Simulation summary

Task: estimate the HSE06 result for a freestanding sheet of FeNiSe₄ (space group C2/m) (2-layer).
Answer: magnetization M 0.34 μB per atom

Task: estimate the r2SCAN+rVV10 result for ZrRhPdAl (space group I4̄m2).
Answer: D(E) averaged from about 0.2 eV below to about 0.2 eV above EF 0.340 states/eV per atom and average Fermi velocity 2.898 10⁵ m/s